{"compound": "IrNi3Ag6Al2", "space_group": "P3m1", "method": "LDA", "remark": "doubtful: it includes the strain energy of another functional's geometry", "heat of formation [eV/atom]": 0.1}
{"compound": "hexagonal RbTaBr3", "space_group": "P6_3/mmc, No. 194", "method": "PBEsol", "heat of formation [eV/atom]": -1.1}
{"compound": "cubic LiMgPtPb", "space_group": "F-43m, No. 216", "method": "rMS-RPBEl", "heat of formation [eV/atom]": -0.5}
{"compound": "hexagonal CaHgGe", "space_group": "P6_3/mmc, No. 194", "method": "MS1", "remark": "doubtful: it includes the strain energy of another functional's geometry", "heat of formation [eV/atom]": -0.6}
{"compound": "monoclinic ZrW2AlC4", "space_group": "C2/m, No. 12", "method": "BLYP", "heat of formation [eV/atom]": -0.3}
{"compound": "orthorhombic In2Ga2SbTe3", "space_group": "Imm2, No. 44", "method": "LDA", "remark": "doubtful: it includes the strain energy of another functional's geometry", "heat of formation [eV/atom]": -0.2}
{"compound": "tetragonal Ba2Pt2Pd2Sb3", "space_group": "I-4m2, No. 119", "method": "r2SCAN+D3(BJ)-ATM", "heat of formation [eV/atom]": -0.9}
{"compound": "monoclinic GeSi5", "space_group": "P2/c, No. 13", "method": "PBEsol", "heat of formation [eV/atom]": 0.0}
{"compound": "tetragonal SrCd2InGe", "space_group": "I4mm, No. 107", "method": "BEEF-vdW", "heat of formation [eV/atom]": -0.3}
{"compound": "monoclinic K3InH2F4", "space_group": "C2/m, No. 12", "method": "HSE06", "heat of formation [eV/atom]": -2.0}
{"compound": "ZrNiGa", "space_group": "P-62m", "method": "r2SCAN", "heat of formation [eV/atom]": -0.7}
{"compound": "tetragonal Ta2Fe3Al", "space_group": "P4/mmm, No. 123", "method": "PET-OMat-S (machine-learned potential)", "heat of formation [eV/atom]": -0.3}
{"compound": "ZrCo6Sn4Si2", "space_group": "P-6m2", "method": "PBEsol", "heat of formation [eV/atom]": -0.3}
{"compound": "In5Sn3", "space_group": "P4/mmm", "method": "TM", "heat of formation [eV/atom]": 0.0}
{"compound": "tetragonal MgRh5P", "space_group": "P4/mmm, No. 123", "method": "LAK", "remark": "doubtful: it includes the strain energy of another functional's geometry", "heat of formation [eV/atom]": -0.4}
{"compound": "Lu4GeAsSe2", "space_group": "P2/m", "method": "r2SCAN", "heat of formation [eV/atom]": -1.7}
{"compound": "RhCoAl2", "space_group": "Pm-3m", "method": "PET-OMat-S (machine-learned potential)", "heat of formation [eV/atom]": -0.8}
{"compound": "FeCo2Al4", "space_group": "I4/mmm", "method": "MACE-MPA-0 (machine-learned potential)", "heat of formation [eV/atom]": -0.4}
{"compound": "monoclinic TiCoNi4Al8", "space_group": "P2/m, No. 10", "method": "PBEsol", "heat of formation [eV/atom]": -0.5}
{"compound": "WPS5", "space_group": "C2/c", "method": "PBEsol", "heat of formation [eV/atom]": -0.3}
{"compound": "monoclinic TiWAl6", "space_group": "C2/m, No. 12", "method": "revTPSS", "remark": "doubtful: it includes the strain energy of another functional's geometry", "heat of formation [eV/atom]": -0.3}
{"compound": "tetragonal MnRuSi4", "space_group": "P4/mmm, No. 123", "method": "WC", "remark": "doubtful: it includes the strain energy of another functional's geometry", "heat of formation [eV/atom]": -0.4}
{"compound": "Na2O", "space_group": "I41/amd", "method": "PBEsol", "heat of formation [eV/atom]": -1.0, "observed": "Na2O (anti-fluorite, Fm-3m): formation enthalpy -99.4 kcal/mol, or -1.44 eV/atom (298 K)"}
{"compound": "monoclinic Cd3Sn2Se3TeS", "space_group": "Cm, No. 8", "method": "HSE06", "heat of formation [eV/atom]": -0.5}
{"compound": "rhombohedral Pd2Se3", "space_group": "R-3m, No. 166", "method": "r2SCAN+rVV10", "heat of formation [eV/atom]": -0.3}
{"compound": "hexagonal MgCdCu3Sn", "space_group": "P6_3mc, No. 186", "method": "MS0", "heat of formation [eV/atom]": -0.1}
{"compound": "cubic CuAg7", "space_group": "Fm-3m, No. 225", "method": "MACE-MPA-0 (machine-learned potential)", "heat of formation [eV/atom]": 0.0}
{"compound": "Cu2TiN2", "space_group": "P-3m1", "method": "LDA", "heat of formation [eV/atom]": -0.7}
{"compound": "monoclinic Cu2CdGeS3Te", "space_group": "Cm, No. 8", "method": "PBEsol", "heat of formation [eV/atom]": -0.3}
{"compound": "hexagonal Mn2C", "space_group": "P6_3/mmc, No. 194", "method": "vdW-DF-C09", "heat of formation [eV/atom]": -0.2}
{"compound": "orthorhombic Fe5CoPd6", "space_group": "Immm, No. 71", "method": "GAM", "remark": "doubtful: it includes the strain energy of another functional's geometry", "heat of formation [eV/atom]": -0.1}
{"compound": "trigonal Ga3AlSe3S", "space_group": "P3m1, No. 156", "method": "rSCAN", "remark": "doubtful: it includes the strain energy of another functional's geometry", "heat of formation [eV/atom]": -0.8}